[MGGAC] palladium silver thallium chloride (PdAgTl2Cl6) (Fm-3m), neutral silver vacancy defect, calculated in a cell of 40 atoms (remark: doubtful): density of states within about 0.4 eV of the Fermi level = 0.201 states/eV per atom